First-principles data

V₂AlC MAX phase, isolated Cu solute atom | DFT (r2SCAN) (remark: it replaces Al; with a chemical potential of -0.67 eV for the replaced atom) | heat of solution from its element 0.32 eV
MnAlSi [I4mm], (110) surface, ending in MnAlSi over MnAlSi | DFT (r2SCAN) | surface energy 2.15 J/m²
BiPO₄ (010) surface [No. 11], outermost layer O, subsurface BiPO₂, from the bulk band edges | hybrid DFT (HSE06) | electron affinity 3.08 eV
TlNiO₃ [No. 62] | DFT (r2SCAN) | nearest neighbours (Ni–O) 1.94 Å | nearest neighbours (Tl–O) 2.21 Å
Mn₃RhN antiperovskite, neutral nitrogen vacancy (V_N), at the N-rich extreme | DFT (r2SCAN) | defect formation energy 1.50 eV
Li₄GeO₄ [No. 63], interstitial oxygen (Oᵢ) | hybrid DFT (HSE06) | transition level above valence band (+1/0) 1.12 eV | transition level below conduction band (+1/0) 5.08 eV | transition level above valence band (0/-2) 3.81 eV | transition level below conduction band (0/-2) 2.38 eV
CaWO₄ (100) surface [No. 141], outermost layer O, subsurface CaWO₂, from the bulk band edges | DFT (r2SCAN) | electron affinity 3.27 eV
Ba₂B₄Se₁₃ [No. 14], selenium-site iodine (I_Se), site multiplicity 4, Wyckoff letter e, coordinates 0.46 0.23 0.94 | r2SCAN with HSE06 band edges | unpaired electrons (charge +1) 0.00 | unpaired electrons (charge 0) 1 | unpaired electrons (charge -1) 0.00
NiNb3Se6 [P6322], (10-11) surface, ending in Se over Nb, Se, Se, Nb, Se, Se, Nb, Se and Ni | DFT (r2SCAN) | work function 4.64 eV
c-Si, sulfur-carbon pair (S_Si–Cᵢ) | hybrid DFT (HSE06) (remark: S_Si–C_i(0) can rearrange into a lower defect; S_Si–C_i(0) has rearranged away from the named sites; S_Si–C_i can rearrange into a lower defect) | net spin moment (charge 0) 0 μB
HfZr₃C₄ (110) surface [No. 221], outermost layer a half-occupied layer of Zr₂C₂, subsurface HfZrC₂ | DFT (r2SCAN) | work function 3.71 eV
B2 MnNi (110) surface [No. 221], outermost layer MnNi, subsurface MnNi | DFT (r2SCAN) | moment within spheres of topmost atoms (Mn) 3.92 μB | moment within spheres of topmost atoms (Ni) 0.77 μB
Cu₂Al₂TeS₃ [No. 5], copper-site vanadium | r2SCAN with HSE06 band edges | transition level above valence band (+2/+1) 0.22 eV | transition level below conduction band (+2/+1) 2.16 eV | transition level above valence band (+1/0) 1.69 eV | transition level below conduction band (+1/0) 0.69 eV | transition level above valence band (0/-1) 2.14 eV | transition level below conduction band (0/-1) 0.24 eV
Ir0.75Rh0.25O2 [P42/mnm], random alloy | DFT (r2SCAN) | mean nearest neighbour distances (Ir–O) 1.97 Å | mean nearest neighbour distances (Rh–O) 1.99 Å
(V₀.₈₇₅Al₀.₁₂₅)₂O₃ [No. 15], chemically disordered alloy | r2SCAN+U | volume 9.9 Å³ per atom
M-type LuTaO4 [C2/c], Ti on Ta's site | r2SCAN with HSE06 band edges | unpaired electrons (charge +1) 0.00 | unpaired electrons (charge 0) 1 | unpaired electrons (charge -1) 0.00 | unpaired electrons (charge -2) 1
MnVO₄ (112) surface [No. 74], outermost layer a half-occupied layer of O, subsurface a half-occupied layer of Mn, a half-occupied layer of O and O, from the bulk band edges | r2SCAN+U | electron affinity 5.41 eV
γ′-Fe₃PdN (111) surface, outermost layer N, subsurface Fe₃Pd | DFT (r2SCAN) | work function 5.68 eV
RuPSe [No. 14], selenium-site sulfur (S_Se), in the growth environment that most promotes this defect | r2SCAN with HSE06 band edges | formation energy with Fermi level in mid gap 0.26 eV
Mn3Fe2Si3 [P63/mcm], (10-11) surface, ending in Mn over FeSi | DFT (r2SCAN) | moment within spheres of topmost atoms (Mn) 3.68 μB | moment within spheres of topmost atoms (Fe) 2.38 μB
HoAsO4 [I41/amd], As on Ho's site, in the growth that favours it most | r2SCAN with HSE06 band edges (remark: further charges may be stable) | formation energy with Fermi level in mid gap 1.39 eV
C₁₈H₂₈Cl₄N₄O₁₀S₂Zn (1-10) surface [No. 2], outermost layer H (out of CHS), subsurface H (out of CH), H, C (out of CH), CH (out of COH), a half-occupied layer of H, N, H (out of CH), Cl, C (out of CH), a half-occupied layer of H, O (out of COH), H, Cl, O, H (out of CH), H, CH₂, C (out of CH), CH, H, CS (out of CHS) and C₂O₂, from the bulk band edges | hybrid DFT (HSE06) | ionization potential 5.73 eV
RuP₃ [No. 2], phosphorus vacancy (V_P), Wyck. 2i, x/a = 0.16, y/b = 0.78, z/c = 0.34 | hybrid DFT (HSE06) (remark: further charges may be stable) | transition level above valence band (+1/0) 0.91 eV | transition level below conduction band (+1/0) 1.02 eV | transition level above valence band (0/-1) 1.17 eV | transition level below conduction band (0/-1) 0.75 eV | transition level above valence band (-1/-2) 1.55 eV | transition level below conduction band (-1/-2) 0.38 eV
NdOCl [No. 129], oxygen-site carbon (C_O) | r2SCAN with HSE06 band edges (remark: further charges may be stable) | unpaired electrons (charge -2) 0.00
CaAs2O6 [P-31m], V on Ca's site | r2SCAN with HSE06 band edges (remark: further charges may be stable) | unpaired electrons (charge +3) 0.00 | unpaired electrons (charge +2) 1 | unpaired electrons (charge +1) 2 | unpaired electrons (charge 0) 3
SiS [No. 36] | hybrid DFT (HSE06) | theoretical layer band gap 1.11 eV
CdSnSbP [No. 9], hydrogen interstitial (Hᵢ), in the growth environment that most promotes this defect | r2SCAN+rVV10 with HSE06 band edges | formation energy with Fermi level in mid gap 1.23 eV
ZnV₃O₈ (1-10) surface [No. 1], outermost layer O, subsurface O and Zn, from the bulk band edges | hybrid DFT (HSE06) | ionization potential 7.07 eV
D03-ordered Fe₃Al (110) surface, outermost layer Fe₃Al, subsurface Fe₃Al | DFT (r2SCAN) | surface energy 2.10 J/m²
NiCoCr4S8 [F-43m], (100) surface, ending in Cr2S4 over Co, Cr2S4 and Ni, from the bulk band edges | DFT (r2SCAN) | electron affinity 5.72 eV
Ca4Nb2O9 [P21/c], N on O's site, site 4e at 0.48 0.21 0.22, in the growth that favours it most | r2SCAN with HSE06 band edges (remark: further charges may be stable) | formation energy with Fermi level in mid gap 1.96 eV
InAl₃As₄ (100) surface [No. 215], outermost layer Al (out of InAl), subsurface 2 As, from the bulk band edges | DFT (r2SCAN) | electron affinity 4.09 eV